Ag2 Hg1 Sn1 Te4 [I4̄2m] | HSE06 | computed direct gap Eg^dir: 0.27 eV | computed band-gap energy (incl. SOC): 0.00 eV
Mo1 N3 Y1 [C2/c], antimony-for-molybdenum substitution | the study of a defect (r2SCAN, against HSE06's band edges) | defect formation enthalpy at mid-gap EF under the growth conditions most favourable to the defect: 3.28 eV | formation energy of the defect on its preferred site (Fermi level at midgap, most favourable chemical potentials): 3.28 eV
Be1 Co2 Si1 [P4/mmm] | r2SCAN | energy by which FM order is favored over the best competing order: -12.1 meV per magnetic atom
Mn1 Si1 Zr1 [Pnma] | r2SCAN | average volume per atom: 16.2 Å³ per atom
Bi3 La1 Te6 [P2₁/m] | r2SCAN+rVV10 | magnetic moment per atom: 0.00 μB/atom
FeB-type hafnium monoboride [Pnma], (211) slab | r2SCAN | work function φ: 3.58 eV
Pt1 Tb2 Zn1 [P2₁/m], (101̄) slab | r2SCAN | work function φ: 3.13 eV
perovskite yttrium chromite, (100) slab | r2SCAN+U | surface energy γ: 1.77 J/m2
Zr5Al4 [P63/mcm], (0001) surface | r2SCAN | surface energy γ: 1.93 J/m2
Zr5Pb3Sn [P63/mcm] | r2SCAN | average volume per atom: 23.1 Å³ per atom
HfVAs [Pnma], (210) surface | r2SCAN (remark: on (210), next to V) | r2SCAN E_act for CH₄_ads dissociation: 0.60 eV | r²SCAN barrier height Eb for dissociative chemisorption of gaseous CH₄: 0.383 eV | r2SCAN saddle-point energy for CH₄ dissociation: 0.38 eV
Bi4Te3Se3 [R3m] | HSE06+D3 | average volume per atom: 29.7 Å³ per atom
Al2 Ge1 O5 [Cmcm] | HSE06 | formation enthalpy: -2.57 eV per atom
Rb1 S2 Y1 [R3̄m] | r2SCAN | bulk modulus B0: 46 GPa
Ca24 Co5 Cr1 O36 [P3̄] | r2SCAN+U | formation enthalpy: -2.73 eV per atom
Al1 Ga2 In1 O6 [C2/c], lithium at an interstitial site | a hydrogen-like model (on r2SCAN's band mass) (remark: a hydrogen-like estimate) | defect donor level below the conduction band edge: 0.04 eV | depth of the defect's deepest level from the nearer band edge: 0.04 eV
Ca1 F6 Mn2 [I4/mmm] | r2SCAN+U | rigidity modulus: 34 GPa | Young's modulus: 92 GPa
RhPdB [P21/m], (001) surface, slab: large | RPBE | E_ads(H) from RPBE: -0.204 eV | DFT-RPBE CO adsorption energy: -1.21 eV | RPBE adsorption energy of H relative to that of CO: 1.01 eV
Ni7 P2 Ta1 [I4/mmm], (116) slab, NM calculation | r2SCAN | work function φ: 4.95 eV
TaGe [P213], compare: mixture | PBEsol against the same mixture relaxed again | formation energy with respect to competing phases (PBEsol): -27 meV per atom
Al1 C3 Ta4 [P6₃/mmc], (0001) slab, slab: large | RPBE | E_ads(O) from RPBE: -1.871 eV
Dy2 In1 Te1 [P4/mmm] | HSE06 (remark: 4f levels left out) | computed bandgap: 0.00 eV
MoBe8Sn4Si3P16 [I-4] | HSEsol | magnetic moment per atom: 0.00 μB/atom
Br5 Cs2 Nb1 Se1 [I4mm] | HSE06+D3 | magnetic moment per atom: 0.00 μB/atom